Within r²SCAN+rVV10, the (001) surface of LiIn2GaAs2Se2 (P-4m2) (remark: may be polar) is found to have a surface energy per unit area of 1.0 J/m^2.